Task: estimate the PET-OMat-S (machine-learned potential) result for ZrNbSiGe (Pmmm) (-1% biaxial strain in the (100) plane).
Answer: average volume per atom 17.5 Å³/atom

Q: What does DFT (LDA) give for LiCd2GaSe4 (I-4)?
A: The electron effective mass is 0.13 m_e.

Task: estimate the r2SCAN+rVV10 result for CaH2O2 (P-3m1).
Answer: computed band-gap energy 4.91 eV

Task: estimate the DFT (r2SCAN) result for AuTaF6 (P42/mcm).
Answer: average volume per atom 15.1 Å³/atom

Q: What does rVV10 give for SnHfMoS6 (P3m1)?
A: The enthalpy of formation is -0.90 eV atom⁻¹.

Task: estimate the r2SCAN+D4 result for C6H6Al2F2O4 (P-1).
Answer: electron effective mass 1.41 m_e

Task: estimate the DFT-PBEsol result for BaTiRuO6 (P-31m).
Answer: average volume per atom 14.5 Å³/atom

Task: estimate the optB88-vdW result for Co2FeSi (P42/mmc) (remark: doubtful: it includes the strain energy of another functional's geometry).
Answer: ΔE vs. Fm-3m order 57.03 meV/atom

Task: estimate the DFT-PBEsol result for In5GaAlAs7 (R3m).
Answer: N(E) within ~0.4 eV of E_F 0.474 states/eV per atom

Task: estimate the vdW-DF3-opt2 result for Nb2CSe2 (R-3m) (started as R-3m).
Answer: average volume per atom 17.3 Å³/atom

Task: estimate the MS-PBEl result for SbVO4 (I41/a).
Answer: orientationally averaged effective hole mass (harmonic average) 0.824 m_e and median of the energy distribution of optical transitions 4.160 eV

Q: What does PBEsol+DMFT give for BaCaTaNbO6 (F-43m) (+1% uniaxial strain along [001])?
A: The highest long-lived on-site d-electron moment in the paramagnetic (PM) phase is 0.324 μ_B, the largest instantaneous d-shell magnetic moment is 1.568 μ_B and the m*/m_band is 1.253.

Task: estimate the DFT (r2SCAN) result for CrNiF6 (R-3) (-2% biaxial strain in the (0001) plane).
Answer: magnetization M 0.00 μB per atom

Q: What does SevenNet-l3i5 (machine-learned potential) give for Mg2CdSnSe4 (C2)?
A: The average volume per atom is 23.4 Å³/atom.

Task: estimate the PET-OMat-S (machine-learned potential) result for Pt4GeTe5 (R-3m).
Answer: minimum optical phonon frequency ω_min at the Γ point (imaginary modes negative) 41.43 1/cm

Task: estimate the PET-OMAD-S (machine-learned potential) result for AgNi8In3 (R3m) (at 5 GPa).
Answer: average volume per atom 12.7 Å³/atom